Computed values

a-InGaZnO4 model prepared by cooling at 3 K/ps, O atom (neighbours Ga at 1.88 Å (which has 5 O), Zn at 1.96 Å (4 O), Zn at 2.02 Å (4 O), In at 2.23 Å (6 O)), defect-free, quenched sample 1, 1 eV broadening, energy scale calibrated to ZnO's measured peak by r2SCAN with half a core hole (remark: not checked against measurements; a learned potential made the glass) -> X-ray absorption cross-section σ at O K-edge peak 1 of 3 1.19 Mb, σ_peak (O K-edge, 2nd of 3 peaks) 1.16 Mb, absolute height of the 3rd of 3 oxygen K-edge absorption peaks 0.46 Mb